First-principles data

NH$_2$(ad) on an Ir(111) slab preloaded with 1.2 C5H4Et groups per nm², simulation cell of 1.61 nm² in the surface plane by rev-vdW-DF2 -> shortest bond from adsorbate N to surface Ir 2.10 Å, N-H bond length within the adsorbate 1.02 Å